[r2SCAN+D3(BJ)] Pt₄Si (#129): volume = 15.2 Å³/atom
[MS-B86bl] ordered In₀.₇₅Ga₀.₂₅As (#221): volume = 22.2 Å³/atom
[MACE-MPA-0 (machine-learned potential)] Bi₃SnSc₈ (#107): volume = 24.5 Å³/atom
[PET-OMat-S (machine-learned potential)] GaCdAgSe₃ (#9): volume = 27.2 Å³/atom
[DFT-r2SCAN] YPt2Al (P63/mmc): volume = 18.6 Å³/atom
[vdW-DF3-opt1] CuCaSrN (#63): volume = 20.5 Å³/atom
[DFT-r2SCAN] Ni₂Co₃Ru₂ (#8) (remark: doubtful): volume = 11.8 Å³/atom
[DFT-PBEsol] CoAuO₂ (#166): volume = 10.8 Å³/atom
[DFT-HSE06] Zr3S2 (Fmmm): volume = 19.2 Å³/atom
[DFT-r2SCAN] IrRuPtNiSi4 (Ima2): volume = 13.1 Å³/atom
[r2SCAN+rVV10] Ni₂Y₃Si₂ (#71): volume = 19.9 Å³/atom
[r2SCAN+D3(BJ)] Sc₅Y₃C₂N₂S₄ (#8): volume = 15.9 Å³/atom
[DFT-PBEsol] Cu₄Rh₃ (#139): volume = 12.4 Å³/atom
[DFT-r2SCAN] La₃Mg₂C (#10): volume = 28.3 Å³/atom
[DFT-HSE06] ScCrW4 (Cm): volume = 15.8 Å³/atom
[r2SCAN+D3(BJ)] WSTe (R3m): volume = 21.6 Å³/atom